DFT results

## gallium zinc oxide (amorphous, 1 Ga per 5 Zn), O atom (bonded to 1 Ga and 3 Zn; 2.66 Å from the defect) at an O vacancy holding two H (charge 0; as two H on metals; the missing O was bonded to 4 Zn; nearest metals Zn at 2.0 Å, Zn at 2.1 Å, Zn at 2.4 Å, Zn at 2.8 Å and Zn at 2.9 Å)
r2SCAN meta-GGA results
remark: not checked against measurements; a learned potential made the glass; includes a lasting rearrangement of the glass; with the core hole its sign may differ
initial-state chemical shift of the O 1s binding energy from its mean in the defect-free film: 0.10 eV
initial-state contribution to the O 1s binding energy shift, referenced to the same atom with no defect present: -0.72 eV